formula  symmetry  case  functional  remark  result
tetragonal Pt$_{12}$Pd$_{3}$Ga  P4/mmm, #123  neutral Pd-on-Pt antisite (site 3 of 5), calculated in a cell of 32 atoms  PBEsol  -  density of states within about 0.4 eV of the Fermi level 1.257 states/eV per atom
orthorhombic LuCuO$_{3}$(100) surface  Pnma, #62  6.1 Å thin film  HSE06  -  electron affinity 5.2 eV
MoIr3  P63/mmc  Sr substituting for Mo, 1 in 6  PBEsol  -  substitution energy 3.2 eV
Mn2CoAl2B2  Cmmm  (100) surface, 5.7 Å film  HSE12s  -  density of states within about 0.2 eV of the Fermi level 0.280 states/eV per atom; spin polarisation near the Fermi level 8.82 %; largest spin moment on one atom 3.691 μB
tetragonal Nb$_{2}$CrRuN$_{2}$(110) surface  P4mm, #99  8.5 Å thin film  WC  doubtful: it includes the strain energy of another functional's geometry  surface energy 2.1 J/m2
monoclinic Mo$_{4}$S$_{5}$Se$_{2}$Te  Pm, #6  free-standing 2D crystal, 3-layer-thick film  HISS  -  calculated smallest direct gap 0.975 eV
rhombohedral Ti$_{2}$GeN  R$\bar{3}$m, #166  neutral Ge vacancy defect, supercell size: 28 atoms, reference: pure elements  GAM  doubtful: it includes the strain energy of another functional's geometry  defect formation energy 2.6 eV
Sc2AuGa3  P3m1  (11-20) surface, 8.6 Å film  PBEsol  -  calculated band gap 0.0 eV
Rb3K3Cd6AsP5  P31m  -  PBEsol  doubtful: the gap is so narrow that the bands may be inverted  hole mass (harmonic mean over directions) 0.058 m_e
orthorhombic In$_{4}$Ga$_{4}$As$_{3}$Sb$_{5}$  Pmm2, #25  substitutional S on the Sb site (site 2 of 5), site fraction 1/10  HSE06  doubtful: it includes the strain energy of another functional's geometry  substitution energy 0.1 eV
hexagonal KLiS(11$\bar{2}$0) surface  P6$_{3}$/mmc, #194  8.3 Å thin film  r²SCAN+D3(BJ)-ATM  -  ionization energy 4.3 eV
RhPoBr  -  neutral Rh vacancy defect in a sheet, calculated in a cell of 36 atoms  LDA  -  electron affinity 4.9 eV